First-principles data

Within DFT (r2SCAN), MgPd$_{4}$Au$_{3}$ in I4/mmm is found to have a calculated energy band gap of 0.00 eV.